DFT results

When C1 Ge1 Si1 Sn1 (space group P3m1) is calculated with DFT-LDA, the unit cell dimension a is 3.283 Å, the c-axis length is 14.84 Å, the volumetric mass density is 5.548 g/cm³ and the avg. NN distance rNN is 2.179 Å.
We ran DFT (PBE) on Bi1 S3 Sb1 (space group C2) (+1.2% biaxial strain in the (100) plane) and found that its unit cell dimension a is 10.32 Å, its b is 8.330 Å, its c-axis length is 7.057 Å, its volumetric mass density is 4.832 g/cm³, its avg. NN distance rNN is 2.537 Å and its shortest Bi nearest-neighbour distance is 2.613 Å.
When hexagonal close-packed Re (at 2.5 GPa) is calculated with r2SCAN meta-GGA, the unit cell dimension a is 2.751 Å, the c-axis length is 4.460 Å, the volumetric mass density is 21.16 g/cm³, the avg. NN distance rNN is 2.738 Å, the shortest Re nearest-neighbour distance is 2.738 Å and the d_max from Re to its first coordination shell is 2.751 Å. Experimentally, Re (hcp, P63/mmc) at ambient pressure has a = 2.76, c = 4.46 Å (298 K). Experimentally, Re (hexagonal, P63/mmc) at ambient pressure has a density of 21.04 g/cm³ (293 K).
We ran r2SCAN meta-GGA on Ge1 S1 Se1 Sn1 (space group Amm2) (at 6 GPa) and found that its unit cell dimension a is 3.905 Å, its b is 3.961 Å, its c-axis length is 10.87 Å, its volumetric mass density is 5.972 g/cm³ and its avg. NN distance rNN is 2.529 Å.